Computed values

At the HSE06 level, the (110) face of ZnPt$_{2}$Fe (space group P4/mmm) (5.9 Å film) (remark: doubtful) shows a vacuum work function of 4.82 eV. According to BEEF-vdW, the (001) face of CoHfSi (space group Pnma) (14.0 Å film) has a vacuum work function of 3.84 eV. According to LDA, the (100) surface of MgNi2P2 (space group I4/mmm) (5.7 Å film) has a vacuum work function of 4.70 eV. At the PBEsol level, a (0001) surface slab of RhIr$_{3}$ (about 11 Å thick, with Cu for the outermost Ir) shows a vacuum work function of 4.92 eV.